Calculated properties

PBEsol run on Ag2InSbSe4 (Aem2, #39) (remark: doubtful) finished: m_h* (harmonic average over directions) = 0.840 m₀